r2SCAN run on tetragonal KMgP [P4/nmm], (001) facet finished: valence band maximum below the vacuum level = 2.00 eV
r2SCAN run on Sr3Ga2O6 [I4/mmm], (001) surface finished: valence band maximum below the vacuum level = 4.26 eV
r2SCAN+rVV10 run on rhombohedral InGeTe3 [R-3], (0001) facet finished: valence band maximum below the vacuum level = 5.53 eV
r2SCAN run on orthorhombic SiS2, (110) facet finished: valence band maximum below the vacuum level = 6.52 eV
r2SCAN run on cubic ZrV2O7 [Pa-3], (100) facet finished: valence band maximum below the vacuum level = 8.81 eV
r2SCAN+rVV10 run on BiInTe [P21/m], (100) surface finished: valence band maximum below the vacuum level = 5.03 eV
r2SCAN+rVV10 run on rhombohedral RbInBr2 [R-3m], (10-14) facet finished: valence band maximum below the vacuum level = 5.00 eV
r2SCAN+rVV10 run on chalcopyrite CuGaSe2 [I-42d], (110) facet finished: valence band maximum below the vacuum level = 5.30 eV